{"compound": "Sc₅Au₄In", "space_group": "No. 123", "method": "r2SCAN meta-GGA", "volume [Å³ per atom]": 20.0}
{"compound": "Sc₅TaCo₆", "space_group": "No. 71", "method": "r2SCAN meta-GGA", "volume [Å³ per atom]": 15.2}
{"compound": "NaLiF2", "space_group": "R-3m", "method": "r2SCAN meta-GGA", "volume [Å³ per atom]": 10.0}
{"compound": "NaAcTe₂", "space_group": "No. 166", "method": "r2SCAN+rVV10", "volume [Å³ per atom]": 36.3}